[HSE06 hybrid DFT] tetrasodium silicate [Cmcm]: calculated minimum direct band gap = 4.84 eV
[HSE06 hybrid DFT] CdRuCaH₆ [F-43m]: calculated minimum direct band gap = 4.12 eV
[HSE06 hybrid DFT] HfSi₂PoO₈ [I-4]: calculated minimum direct band gap = 5.64 eV
[r2SCAN meta-GGA] TmNdSiO₅ [P2₁/c] (remark: 4f levels left out): calculated minimum direct band gap = 5.38 eV